{"formula": "LaIrRhSb₂", "sg": "P4/nmm", "case": "neutral Sb vacancy (5-fold site), 30 atoms/cell", "xc": "r2SCAN meta-GGA", "density of states within about 0.4 eV of the Fermi level [states/eV per atom]": 0.612}
{"formula": "Zr₂Sn", "sg": "Pnma", "case": "neutral antisite Sn on the Zr sublattice (site 2 of 2), 24 atoms/cell", "xc": "HSE12s", "density of states within about 0.4 eV of the Fermi level [states/eV per atom]": 0.605}
{"formula": "CaLaBi₆", "sg": "P4/mmm", "case": "neutral Bi vacancy (next to 8 Bi, 2 Ca and 2 La), 32 atoms/cell", "xc": "DFT-LDA", "remark": "doubtful", "density of states within about 0.4 eV of the Fermi level [states/eV per atom]": 0.573}
{"formula": "Y₅Co₂Pt", "sg": "Fmmm", "xc": "DFT (PBEsol)", "density of states within about 0.4 eV of the Fermi level [states/eV per atom]": 0.930}
{"formula": "VPd₆In", "sg": "P4/mmm", "case": "substitutional Mo impurity at the vanadium site, 1 of 4 replaced", "xc": "r2SCAN meta-GGA", "density of states within about 0.4 eV of the Fermi level [states/eV per atom]": 0.592, "spin polarisation near the Fermi level [%]": 28.71, "net spin moment of the cell [μB]": 4.252, "largest spin moment on one atom [μB]": 1.726}
{"formula": "Mg₅IrPt₄", "sg": "P4/mmm", "case": "neutral Ir vacancy, 40 atoms/cell", "xc": "HSE03", "density of states within about 0.4 eV of the Fermi level [states/eV per atom]": 0.252}
{"formula": "Y₄SiSe₃", "sg": "I4/mmm", "case": "neutral Si vacancy, 32 atoms/cell", "xc": "HSE06 hybrid DFT", "density of states within about 0.4 eV of the Fermi level [states/eV per atom]": 0.359}
{"formula": "Pt₃Au₁₂Ag", "sg": "P4/mmm", "xc": "SG4", "density of states within about 0.4 eV of the Fermi level [states/eV per atom]": 0.371}
{"formula": "La₄SnAsS₂", "sg": "P2/m", "case": "substitutional Pb impurity at the As site, 1 of 4 replaced", "xc": "HSE06 hybrid DFT", "density of states within about 0.4 eV of the Fermi level [states/eV per atom]": 0.260}
{"formula": "SrLa₂Bi₉", "sg": "P4/mmm", "case": "substitutional Mg impurity at the Bi site (site 2 of 4), 1 of 18 replaced", "xc": "r2SCAN+SOC", "density of states within about 0.4 eV of the Fermi level [states/eV per atom]": 0.570}
{"formula": "HfFe₄Al", "sg": "F4̄3m", "case": "neutral Hf vacancy, 24 atoms/cell", "xc": "r2SCAN meta-GGA", "density of states within about 0.4 eV of the Fermi level [states/eV per atom]": 0.742, "spin polarisation near the Fermi level [%]": -27.05, "net spin moment of the cell [μB]": 33.87, "largest spin moment on one atom [μB]": 2.428}
{"formula": "Co2Al2Si", "sg": "P-3m1", "case": "Pb substituting for Al, 1 in 12", "xc": "mBEEF", "density of states within about 0.4 eV of the Fermi level [states/eV per atom]": 0.564}
{"formula": "Ti6CuAl5", "sg": "Cmmm", "case": "Mo substituting for Ti (next to 6 Al, 2 Cu and 4 Ti), 1 in 18", "xc": "HSE06 hybrid DFT", "density of states within about 0.4 eV of the Fermi level [states/eV per atom]": 0.580}
{"formula": "Hf₂TiTe₆", "sg": "P3̄1m", "xc": "rev-vdW-DF2", "density of states within about 0.4 eV of the Fermi level [states/eV per atom]": 0.455, "energy of mixing from TiTe2 and HfTe2 in the P-3m1 structure [meV/atom]": 8.931}
{"formula": "Mg12AuIn3", "sg": "P4/mmm", "case": "Pb substituting for In (site 1 of 2), 1 in 6", "xc": "DFT (PBEsol)", "density of states within about 0.4 eV of the Fermi level [states/eV per atom]": 0.418}
{"formula": "Fe₈Co₅Ni₃", "sg": "P4mm", "xc": "r2SCAN+rVV10", "density of states within about 0.4 eV of the Fermi level [states/eV per atom]": 0.745, "spin polarisation near the Fermi level [%]": -63.49, "largest spin moment on one atom [μB]": 3.134}
{"formula": "D022 TaAl3", "sg": "I4/mmm", "case": "Zr substituting for Ta, 1 in 9", "xc": "DFT (PBEsol)", "density of states within about 0.4 eV of the Fermi level [states/eV per atom]": 0.205}
{"formula": "Hf3WC4", "sg": "C2/m", "xc": "v2-sregTM", "density of states within about 0.4 eV of the Fermi level [states/eV per atom]": 0.214}
{"formula": "FePd₆In", "sg": "P4/mmm", "case": "substitutional Tl impurity at the In site, 1 of 4 replaced", "xc": "OFR2", "density of states within about 0.4 eV of the Fermi level [states/eV per atom]": 0.759, "spin polarisation near the Fermi level [%]": -14.87, "net spin moment of the cell [μB]": 17.39, "largest spin moment on one atom [μB]": 3.313}
{"formula": "TaW₃S₇Te", "sg": "P3m1", "xc": "TASK", "density of states within about 0.4 eV of the Fermi level [states/eV per atom]": 0.193}
{"formula": "Co₇Ni₂", "sg": "P3̄1m", "case": "neutral Ni vacancy, 27 atoms/cell", "xc": "HSE06 hybrid DFT", "remark": "doubtful: the cells may be in different spin or electronic states, so their differences needn't come from the stated change", "density of states within about 0.4 eV of the Fermi level [states/eV per atom]": 0.266, "spin polarisation near the Fermi level [%]": -36.89, "net spin moment of the cell [μB]": 45.16, "largest spin moment on one atom [μB]": 2.144}
{"formula": "Sc₂Zn₂Sn", "sg": "P4/mbm", "case": "neutral antisite Sc on the Zn sublattice, 30 atoms/cell", "xc": "HSE06 hybrid DFT", "density of states within about 0.4 eV of the Fermi level [states/eV per atom]": 0.381}
{"formula": "ScRhAu₂", "sg": "P4/mmm", "case": "neutral Sc vacancy, 32 atoms/cell", "xc": "HSE06 hybrid DFT", "density of states within about 0.4 eV of the Fermi level [states/eV per atom]": 0.258}
{"formula": "HfZrNb₂N₄", "sg": "P6̄m2", "case": "neutral antisite Hf on the Zr sublattice, 32 atoms/cell", "xc": "r2SCAN+D3(BJ)+SOC", "density of states within about 0.4 eV of the Fermi level [states/eV per atom]": 0.359}